Simulation summary

CHGNet 0.3.0 (machine-learned potential) predicts that Ba2TiSnO6 (P4/mmm) (-1.5% biaxial strain in the (001) plane) has a total energy per atom referenced to zero strain of 5.440 meV/atom and an average in-plane stress (tensile positive) of -4.250 GPa.

SevenNet-l3i5 (machine-learned potential) predicts that Ni2PtZrSi4 (Pm, no. 6) (remark: doubtful: it relaxed to a cell whose proportions differ from the given one's by over 8%) has a mean atomic volume of 14.4 A^3/atom.

DFT-PBE gives NiIrRu2 (Pmm2, no. 25) (under uniaxial strain of +0.5% in the [100] direction) an average DOS within approximately ±0.2 eV of the Fermi level of 1.269 states/eV per atom, a mean Fermi velocity ⟨v_F⟩ of 2.969 10⁵ m/s, a total energy per atom referenced to zero strain of 0.276 meV/atom and a σ (uniaxial, tension positive) of 1.695 GPa.

PBE+D3(BJ) gives Mo4S3Se5 (P3m1) (-0.8% biaxial strain in the (0001) plane) a mean atomic volume of 18.5 A^3/atom.

r2SCAN+rVV10 predicts that bismuth selenide iodide (Pnma, no. 62) has a m_h* (harmonic average over directions) of 0.746 m_e.

SevenNet-l3i5 (machine-learned potential) gives Mg6As2BiSb (Aem2) a mean atomic volume of 27.4 A^3/atom.

DFT-r2SCAN gives ordered In0.125Ga0.5Al0.375N (Cm, no. 8) (+3% uniaxial deformation along [001], cell otherwise fixed) an effective mass of electrons of 0.20 m_e.

PBE+D3 gives ordered Hg0.5Mg0.5Se (P3m1, no. 156) a mean atomic volume of 27.6 A^3/atom.